When Ni3C (trinickel carbide) (space group Pnma, no. 62) is calculated with r2SCAN meta-GGA, the plasma frequency is 3.17 eV, the rms Fermi velocity is 2.49 ×10⁵ m/s, the resistivity times mean free path is 13.0 ×10⁻¹⁶ Ω m², the lowest plasma frequency is 2.63 eV, the highest plasma frequency is 3.52 eV and the resistivity times mean free path along best axis is 11.1 ×10⁻¹⁶ Ω m².

We ran r2SCAN meta-GGA on HfNb15 (space group Pm-3m, no. 221) and found that its interband ε2 (3 eV) is 18 and its interband ε2 (5 eV) is 19.

When O6Pu2Th (space group P-3m1, no. 164) is calculated with r2SCAN meta-GGA, the electron density of states mass is 5.5 m_e, the effective density of conduction states at 300 K is 3.2e+20 per cm³, the distance to the next conduction band of its spin is 0.12 eV, the distance to the conduction bottom of the other spin is 0.99 eV, the hole mass is 6.6 m_e and the hole density of states mass is 4.4 m_e.

When Na3Nd2SmTe6 (space group C2/m, no. 12) is calculated with r²SCAN+rVV10, the volume is 32.6 Å³ per atom.